Calculated properties

Compound & Case & Theory & Remark & H − H(separated reactants) at 298 K [kJ/mol] \\
\hline
an intermediate of the gas-phase ligand exchange Mo(CH2CHCH2)Cp(CO)2 + AlCl3 → MoCpCl(CO)2 + Al(CH2CHCH2)Cl2 & singlet, with both the old and the new bonds & ωB97M-V//ωB97X-D3(BJ) & not checked against measurements & -45.5 \\
reactant complex of the gas-phase protolysis ZnCl2 + HN(CH3)2 → Zn(N(CH3)2)Cl + HCl & multiplicity = 1 & PBE0-D3(BJ)//ωB97X-D3(BJ) & not checked against measurements & -108.0 \\